Calculated properties

Compound  Case  Functional  Remark  Ionisation energy change ΔIE from the bare film (bulk band-edge reference, two-face average) [eV]
vacuum-separated ZrO₂ (111) slab containing 8 cation planes and constructed from the non-centrosymmetric orthorhombic structure (space group Pca2_1)  polar axis c, with 4 H2O taken up on each face and 1 × (H⁺ taken off on the positive face and H⁺ added on the negative face) per 46 Å² cell  one-shot HSE06 on r2SCAN+rVV10 orbitals and geometries  not checked against measurements; some molecules are loosely bound and turn easily; sensitive to the arrangement of H  -1.59
freestanding HfO₂ membrane with (100) faces and 6 cation layers, derived from the antipolar orthorhombic Pbca polymorph  indexed on a 10.0 × 5.2 × 5.0 Å cell, with 2 NH3 taken up on each face per 26 Å² cell  one-shot HSE06 on r2SCAN+rVV10 orbitals and geometries  not checked against measurements; sensitive to the arrangement of H  -2.58